Computed values

compound, case, theory, remark, thermochemical threshold energy at 0 K [eV]
gas-phase dissociative ionization e⁻ + P(NH2)(NHtBu)2 → P(NH2)(NHtBu)⁺ + NHtBu + 2 e⁻, -, ωB97M-V//ωB97X-D3(BJ), not checked against measurements, 8.73
the gas-phase ion-pair formation e⁻ + Ru(CO)2(tBu-dad) → Ru(CO)2⁺ + tBu-dad⁻ + e⁻, "tBu-dad: 1,4-di-tert-butyl-1,4-diazabutadiene", ωB97M-V//ωB97X-D3(BJ), not checked against measurements; far from the other functionals; a ground state's spin is unsure, 9.80
gas-phase dissociative ionization e⁻ + MnCp(CO)(SMe2) → MnCp(SMe2) + CO⁺ + 2 e⁻, -, B2GP-PLYP-D3(BJ)//ωB97X-D3(BJ), not checked against measurements; spin-contaminated, 15.26
gas-phase ion-pair formation e⁻ + BCl(NMe2) → BCl⁻ + NMe2⁺ (rearranged) + e⁻, -, r2SCAN-D4//ωB97X-D3(BJ), not checked against measurements, 9.66
gas-phase dissociative ionization e⁻ + InMe2(iBu) → InMe2 + iBu⁺ (rearranged) + 2 e⁻, -, CCSD(T)//ωB97X-D3(BJ), not checked against measurements, 9.23
the gas-phase dissociative ionization e⁻ + Se(NH2)(NHtBu) → Se(NHtBu)⁺ + NH2 + 2 e⁻, -, CCSD(T)//ωB97X-D3(BJ), not checked against measurements, 9.88
the gas-phase dissociative electron attachment e⁻ + MoCpMe2 → MoCpMe⁻ + CH3, -, CCSD(T)//ωB97X-D3(BJ), not checked against measurements; a ground state's spin is unsure, 1.62
gas-phase dissociative ionization e⁻ + Ge(SMe)4 → Ge(SMe)3 + SMe⁺ (rearranged) + 2 e⁻, -, r2SCAN-D4//ωB97X-D3(BJ), not checked against measurements, 10.90
gas-phase ion-pair formation e⁻ + MnCp(CO)(OH2) → MnCp(CO)⁻ + H2O⁺ + e⁻, -, ωB97M-V//ωB97X-D3(BJ), not checked against measurements; a ground state's spin is unsure; spin-contaminated, 12.28
gas-phase ion-pair formation e⁻ + Ti(NHMe)(NMe2)3 → Ti(NMe2)3⁺ + NHMe⁻ + e⁻, -, B2GP-PLYP-D3(BJ)//ωB97X-D3(BJ), not checked against measurements, 8.73
gas-phase dissociative electron attachment e⁻ + InMe2Ph → InMe2⁻ + Ph, -, CCSD(T)//ωB97X-D3(BJ), not checked against measurements, 1.95
gas-phase dissociative electron attachment e⁻ + IrCp(vtms) → IrCp⁻ + SiMe3(vinyl), vtms: vinyltrimethylsilane, B2GP-PLYP-D3(BJ)//ωB97X-D3(BJ), not checked against measurements, 2.61
gas-phase dissociative electron attachment e⁻ + FeCp2 → FeCp + Cp⁻, -, CCSD(T)//ωB97X-D3(BJ), not checked against measurements; some of this molecule's thresholds have a large triples correction; a ground state's spin is unsure, 3.15
gas-phase dissociative electron attachment e⁻ + RhCp(N2) → RhCp⁻ + N2, -, CCSD(T)//ωB97X-D3(BJ), not checked against measurements; some of this molecule's thresholds have a large triples correction; a ground state's spin is unsure, 0.10
gas-phase ion-pair formation e⁻ + PtF(acac) → PtF⁻ + acac⁺ (rearranged) + e⁻, acac: acetylacetonato, B2GP-PLYP-D3(BJ)//ωB97X-D3(BJ), not checked against measurements, 9.87
the gas-phase dissociative electron attachment e⁻ + MnEt(CO)5 → Mn(CO)5 + C2H5⁻, -, PBE0-D3(BJ)//ωB97X-D3(BJ), not checked against measurements, 1.99
gas-phase dissociative electron attachment e⁻ + CrCp(CO)(NO) → CrCp(CO)⁻ + NO, -, B2GP-PLYP-D3(BJ)//ωB97X-D3(BJ), not checked against measurements; a structure keeps a stray imaginary mode, 1.33
gas-phase ion-pair formation e⁻ + Pt(C2Me2)(CO)2 → Pt(C2Me2)(CO)⁻ + CO⁺ + e⁻, C2Me2: 2-butyne, ωB97M-V//ωB97X-D3(BJ), not checked against measurements, 14.85
gas-phase dissociative ionization e⁻ + VCl3(SMe) → VCl3 + SMe⁺ (rearranged) + 2 e⁻, -, ωB97M-V//ωB97X-D3(BJ), "not checked against measurements; unsure, as CCSD(T) disagrees", 9.87
electron-attachment-induced cleavage of vapor-phase TiF4(PH3) into neutral TiF3(PH3) and the atomic fluorine anion, -, CCSD(T)//ωB97X-D3(BJ), not checked against measurements; some of this molecule's thresholds have a large triples correction, 2.21
gas-phase dissociative ionization e⁻ + NbF5(NHMe2) → NbF5 + HNMe2⁺ + 2 e⁻, -, r2SCAN-D4//ωB97X-D3(BJ), not checked against measurements, 9.28
the gas-phase dissociative ionization e⁻ + Ta(NEt)I3 → TaI3 + NEt⁺ (rearranged) + 2 e⁻, -, CCSD(T)//ωB97X-D3(BJ), not checked against measurements; a ground state's spin is unsure, 13.43
the gas-phase dissociative electron attachment e⁻ + ScH(NMe2)2 → ScH(NMe2) + NMe2⁻, -, CCSD(T)//ωB97X-D3(BJ), not checked against measurements, 3.53
the gas-phase ion-pair formation e⁻ + TiPh(OMe)3 → TiPh(OMe)2⁺ (rearranged) + OCH3⁻ + e⁻, -, r2SCAN-D4//ωB97X-D3(BJ), not checked against measurements, 9.00
gas-phase dissociative electron attachment e⁻ + AsMe2(NHtBu) → AsMe2⁻ + NHtBu, -, r2SCAN-D4//ωB97X-D3(BJ), not checked against measurements, 1.90
the gas-phase dissociative ionization e⁻ + Fe(chd)(CO)3 → Fe(chd)(CO)2⁺ + CO + 2 e⁻, "chd: 1,3-cyclohexadiene", B2GP-PLYP-D3(BJ)//ωB97X-D3(BJ), not checked against measurements; the double hybrid and the other functionals disagree, 9.62
the gas-phase dissociative ionization e⁻ + CrO2(NEtMe)2 → CrO2(NEtMe) + NEtMe⁺ (rearranged) + 2 e⁻, -, PBE0-D3(BJ)//ωB97X-D3(BJ), not checked against measurements; the double hybrid and the other functionals disagree, 7.50
gas-phase dissociative ionization e⁻ + CrCp(CO)2(NO) → CrCp(CO)(NO) + CO⁺ + 2 e⁻, -, r2SCAN-D4//ωB97X-D3(BJ), not checked against measurements; the double hybrid and the other functionals disagree, 15.90
the gas-phase ion-pair formation e⁻ + SiCl2(NMe2) → SiCl2⁻ + NMe2⁺ (rearranged) + e⁻, -, PBE0-D3(BJ)//ωB97X-D3(BJ), not checked against measurements, 6.91
gas-phase dissociative ionization e⁻ + RhCp(CO)(thf) → RhCp(thf) + CO⁺ + 2 e⁻, thf: tetrahydrofuran, PBE0-D3(BJ)//ωB97X-D3(BJ), not checked against measurements, 16.22
gas-phase dissociative ionization e⁻ + Fe(dmbd)(CO)3 → Fe(dmbd)(CO)2 + CO⁺ + 2 e⁻, "dmbd: 2,3-dimethylbutadiene", PBE0-D3(BJ)//ωB97X-D3(BJ), not checked against measurements; the double hybrid and the other functionals disagree; a ground state's spin is unsure, 15.81
gas-phase dissociative ionization e⁻ + MoO2Cl(NMe2) → MoOCl(NMe2) + O⁺ + 2 e⁻, -, CCSD(T)//ωB97X-D3(BJ), not checked against measurements; a large triples correction; a ground state's spin is unsure, 20.19